DFT results

1. SnCd3STe3 (P3m1): mBEEF heat of formation -0.5 eV/atom
2. Ba3SrNi4O8 (#44), -1% uniaxial strain along [001]: rigid-ion Morse (force field) (remark: doubtful: it relaxed to a cell whose proportions differ from the given one's by over 8%) mean atomic volume 17 Å³ per atom
3. CrAuSe4 (#10), spins 120° spiral: DFT (PBEsol) maximum spin magnetic moment on a single atom 2.695 Bohr magnetons, magnetic energy difference ΔE vs. the FM-start calculation -34.87 meV per Cr atom, DOS within ~0.4 eV of E_F 0.215 states/eV per atom
4. La2HfRh4Sn3 (P-4m2): PET-MAD-S 1.6 (machine-learned potential) lowest zone-center optical phonon frequency (negative if imaginary) 30.11 cm⁻¹
5. pyrite platinum pernitride, -1.5% biaxial strain in the (111) plane, other dimensions held: r2SCAN meta-GGA conduction-band effective mass 0.65 m_0
6. Sn2Zn2SeTe3 (P3m1): rev-vdW-DF2 hole effective mass (harmonic mean over directions) 0.468 m_0
7. Sc5HfN6 (#12), -1% uniaxial strain along [100]: r2SCAN meta-GGA distance from hafnium to the furthest atom in its first coordination sphere 2.220 Å, avg. transverse strain ε_T 0.191 %
8. Sc4ZrFe5 (#123), at 6 GPa: WC calculated band gap E_g 0.0 eV
9. Cu2Ge (#225): DFT (PBEsol) mean atomic volume 15 Å³ per atom
10. SrCaAgMg (Cm): BEEF-vdW (remark: doubtful: it includes the strain energy of another functional's geometry) relative energy E_rel (reference: Pm ordering) 0.300 meV/atom
11. RuPt6Ni (#123): DFT (PBEsol) heat of formation 0.0 eV/atom
12. Hf3Al (Pm-3n): DFT (PBEsol) mean atomic volume 20 Å³ per atom